bare TiN(100) surface, surface Ti atom (bonded to 5 N, and to N of the adsorbate; 0.2 Å above the adsorbate-free surface's top heavy atom) beside intact adsorbed NH2, areal coverage of 0.86 per square nanometer by RPBE ΔSCF on r²SCAN+rVV10 geometries (remark: its lab check passed, but had no case like this; its calibration, in a metal, may not carry over) → core-level Ti 2p3/2 binding energy (from the Fermi level, calibrated to one measured line) 455.30 eV